* LiNbO3-type ZnSnO3, +1.5% biaxial strain in the (11-20) plane, other dimensions held: HSE06 hybrid DFT (remark: doubtful) hole conductivity effective mass (directional harmonic mean) 2.440 m₀
* LaCN2Cl (P21/m), -1.2% biaxial strain in the (001) plane: DFT (PBEsol) (remark: doubtful) hole conductivity effective mass (directional harmonic mean) 0.867 m₀
* KHF2 (P63/mmc), on the lattice of TlHF2: DFT (PBEsol) (remark: doubtful) hole conductivity effective mass (directional harmonic mean) 6.112 m₀
* Rb2UO4 (Cmmm): r2SCAN+D4 hole conductivity effective mass (directional harmonic mean) 3.176 m₀